At the r²SCAN with HSE06 band edges level, an iridium atom occupying an aluminum lattice site in 2H-AlN (remark: such peaks were too low in GaN) shows a PL peak position for radiative electron capture by the +1 charge state of 2.54 eV. At the r²SCAN with HSE06 band edges + a polaron self-interaction correction level, a gadolinium atom occupying an indium lattice site in ordered In0.125Al0.875N (space group Cm, monoclinic) (ordered alloy) (remark: such peaks were too low in GaN) shows a PL peak position for radiative electron capture by the +1 charge state of 3.21 eV. According to r²SCAN with HSE06 band edges, a lithium atom occupying a carbon lattice site in zinc-blende SiC (remark: an unsure finite-size correction; such peaks were too low in GaN) has a free-to-bound emission peak (radiative hole capture, initial q = +2) of 0.95 eV. At the r²SCAN with HSE06 band edges level, a gold atom occupying a hafnium lattice site in ordered Hf0.5Zr0.5O2 (space group Cmmm, orthorhombic) (remark: such peaks were too low in GaN) shows a free-to-bound emission peak (radiative hole capture, initial q = -2) of 1.75 eV.